Computed values

We ran r2SCAN on r2SCAN+rVV10 geometries on a Cl atom (bonded to Ti, and to In of the surface) of intact adsorbed TiCl4 on bare amorphous InGaZnO4 substrate (adsorption density 0.86 nm⁻²) (remark: one small patch, and a learned potential made the glass) and found that its initial-state Bader charge of Cl (no core hole) is -0.62 e, its q_Bader(Cl) with the core hole (hole charge included) is 0.03 e and its Bader electrons gained by the adsorbate upon core-hole creation (overestimates the charge transfer) is 0.23.
When a Cl atom (bonded to Si) of intact adsorbed SiH2Cl2 on Ru(0001), with a quarter layer of O in hcp hollows (2×2) (coverage 0.99 per nm²) is calculated with r2SCAN on r2SCAN+rVV10 geometries (remark: at best metastable, as a reacted form is lower; the hole is probably overscreened in this small cell; a charge-transfer final state, so the main line may lie higher), the q_Bader(Cl) with the core hole (hole charge included) is -0.08 e and the Bader electrons gained by the adsorbate upon core-hole creation (overestimates the charge transfer) is 0.53.
When a Cl atom (in ClF, which has no bond to the surface; bonded to F) of reacted ClF3 (split into ClF (with no bond to the surface) and 2 × F (on Si)) on (111) face of silicon whose topmost atoms each carry a single hydrogen atom (adsorption density 0.87 nm⁻²) is calculated with r2SCAN on r2SCAN+rVV10 geometries (remark: other products may be lower), the initial-state Bader charge of Cl (no core hole) is 0.38 e.
When a Cl atom (bonded to 3 Rh of the surface) of reacted SiMeCl3 (split into CH3Cl2Si (on Rh) and Cl (on Rh)) on bare Rh(111) (coverage 1.01 per nm²) is calculated with r2SCAN on r2SCAN+rVV10 geometries (remark: other products may be lower), the initial-state Bader charge of Cl (no core hole) is -0.41 e, the q_Bader(Cl) with the core hole (hole charge included) is -0.01 e and the Bader electrons gained by the adsorbate upon core-hole creation (overestimates the charge transfer) is 0.65.